First-principles data

compound; space group; theory; remark; total magnetic moment per atom [μB per atom]
AlSr2LiAs2Se; P2/m, No. 10; r2SCAN meta-GGA; -; 0.0
Ga4MgCaTe8; P-4, No. 81; r2SCAN meta-GGA; -; 0.0
Cr3MnO6; P21, No. 4; r2SCAN meta-GGA; -; 0.0
Fe2GeO5; Pnma; DFT (PBEsol); -; 0.0
BeHgF4; Ama2, No. 40; r2SCAN meta-GGA; -; 0.0
CuTbBaTeS2; Pnma, No. 62; r2SCAN meta-GGA; 4f moments left out; 0.0
Sr3V2O9; Cm, No. 8; r2SCAN meta-GGA; -; 0.0
Cu7Se4; P-43m, No. 215; r2SCAN meta-GGA; -; 0.0
Sn5AgPt4; Cmcm, No. 63; r2SCAN meta-GGA; -; 0.0
W2NiBa4LiO12; C2/m, No. 12; r2SCAN+U; the magnetic order is undecided; 0.0
ScGe5Nb18S36; P321, No. 150; r2SCAN meta-GGA; -; 0.0
L21 AlCuAu2; -; DFT (PBEsol); -; 0.0
K2Zn(SO4)2·6H2O; P21/c; r2SCAN meta-GGA; -; 0.0
trimagnesium diarsenate; P21/c, No. 14; r2SCAN meta-GGA; -; 0.0
ordered Hf0.75Ti0.25; P-6m2, No. 187; r2SCAN meta-GGA; -; 0.0
Mo2NbTaB4; Pm, No. 6; DFT (PBEsol); -; 0.0
InBiS3; Pm, No. 6; r2SCAN+rVV10; -; 0.0
TlSbO3; P213, No. 198; r2SCAN meta-GGA; -; 0.0
AgLi2AsS4; I-4, No. 82; r2SCAN+rVV10; -; 0.0
TcAs23Te24Se23Br; P1, No. 1; r2SCAN+rVV10; -; 0.0
Sc4PdGe3O14; R-3m, No. 166; r2SCAN meta-GGA; -; 0.0
Ni8Ir2Zn8PbTe2; I4/mmm; r2SCAN meta-GGA; -; 0.0
Hg2Ag5CuPd8; P4/mmm, No. 123; r2SCAN meta-GGA; -; 0.0
OsFeTiSi; F-43m, No. 216; r2SCAN meta-GGA; -; 0.0